{"compound": "Ca₃Au", "space_group": "No. 62", "system": "(0 1 0) slab, 9.7 Å film", "method": "DFT-r2SCAN", "remark": "doubtful: it includes the strain energy of another functional's geometry", "surface energy [J/m2]": 0.5}
{"compound": "ordered Cd₀.₅Hg₀.₅S", "space_group": "No. 160", "system": "neutral cadmium vacancy, 28-atom cell, from the pure elements", "method": "SevenNet-0 (machine-learned potential)", "formation energy [eV]": 3.1}
{"compound": "NbFe6Ge6", "space_group": "P6/mmm", "system": "(10-11) surface, 7.7 Å film", "method": "PET-OMat-S (machine-learned potential)", "surface energy [J/m2]": 1.3}
{"compound": "Al2Cu", "space_group": "P-3m1", "system": "Li substituting for Cu, under +2% of biaxial strain in the (0001) plane ({111} on the underlying cubic axes), 1 in 9", "method": "DFT-PBEsol", "substitution energy [eV]": 0.2}